First-principles data

Q: What does ωB97M-V/SMD//B3LYP-D4 with 12 explicit outer waters give for the aqueous species Sc(HO2)(H2O)5²⁺ (pentagonal bipyramidal, singlet, ligand bound by 1 O and 1 OH, protonated at coordinated O; ligand, in any protonation state: peroxide)?
A: The total IAO charge on the outer water molecules is 0.66 e.

Q: What does r2SCAN meta-GGA give for S substituting for Ni at the (111) twin boundary in MnP-type NiSi (one solute atom per 1.14 nm²) (remark: not checked against measurements; the cut leaves faces that lie above the crystal's plain ones)?
A: The change in ideal work of separation per segregant atom, Rice-Wang thermodynamic model, segregant remaining at its as-fractured site (negative if embrittling) is -2.54 eV, the solute-induced change in work of separation, without solute migration to a more stable surface site is -0.36 J m-2 and the as-cleaved fracture-surface segregation energy relative to substitutional solute in bulk NiSi (negative = attractive) is -4.24 eV.